{"compound": "VFe2Cu", "space_group": "I-4m2", "method": "vdW-DF-cx", "remark": "doubtful: it includes the strain energy of another functional's geometry", "ΔEf [eV per atom]": 0.04}
{"compound": "HfRuCoP2", "space_group": "I-4m2", "method": "GGA-PBEsol", "ΔEf [eV per atom]": -0.87}
{"compound": "hexagonal Cu1 La1 Si1", "space_group": "P6₃/mmc, #194", "method": "r²SCAN", "ΔEf [eV per atom]": -0.67}
{"compound": "rhombohedral Br6 Ga1 Lu1 Rb2", "space_group": "R3̄, #148", "method": "optB88-vdW", "ΔEf [eV per atom]": -1.96}
{"compound": "triclinic As1 Mn2 P1 Se8", "space_group": "P1̄, #2", "method": "r2SCAN+rVV10", "ΔEf [eV per atom]": -0.36}
{"compound": "tetragonal Ba1 Ge2 In4 Si1", "space_group": "P4/mmm, #123", "method": "SevenNet-l3i5 (machine-learned potential)", "ΔEf [eV per atom]": -0.10}
{"compound": "tetragonal Cd1 Ga1 Ni2", "space_group": "P4/mmm, #123", "method": "SevenNet-l3i5 (machine-learned potential)", "ΔEf [eV per atom]": -0.23}
{"compound": "monoclinic Bi1 Ge2 In1 Te5", "space_group": "Cm, #8", "method": "PET-OMat-S (machine-learned potential)", "ΔEf [eV per atom]": -0.13}